First-principles data

crystal & space group & case & functional & calculated band-gap energy [eV] & measured \\
\hline
Hg$_2$AsF & R3m, no. 160 & - & DFT-r2SCAN & 0.00 & - \\
SnPbGe2Se4 & Pm & +0.75% biaxial strain in the (001) plane & DFT (LDA) & 0.51 & - \\
Ge$_2$InSbTe$_5$ & P3m1, no. 156 & uniaxial strain ∥ [1$\bar{1}$00]: +1.5% & rev-vdW-DF2 & 0.00 & - \\
TaW2N3 & C2/m & at 7.5 GPa & DFT-PBE & 0.00 & - \\
cubic BaSnO3 & Pm-3m & - & LAK & 1.99 & band gap 2.99 eV (cubic perovskite, single crystal, 298 K, indirect, melt-grown, undoped, optical absorption) \\
YAlO3 & I4/mcm & at 2 GPa & DFT-PBEsol & 3.61 & - \\
Ti2Sn3O10 & Cmmm & +1.5% shear strain between [001] and [010] & DFT (LDA) & 1.38 & - \\
Na$_2$PtO$_6$ & R$\bar{3}$, no. 148 & P = 6 GPa & HSE06@PBE & 3.12 & - \\